Computed values

r2SCAN+rVV10 run on clean InN(0001)-(2×2) surface with In adatoms, reaction H2(g) → H* + H* (dissociative adsorption; H goes to the In adatom and H to the In rest atom) at an adatom and the nearest rest atom (bare In and bare In), cell cross-section 1.30 nm² parallel to the surface (remark: the path was followed in a higher electronic state) finished: shorter of the two new H-In bond distances in the product = 1.74 Å, length of the longer of the two newly formed H–In bonds in the product = 2.05 Å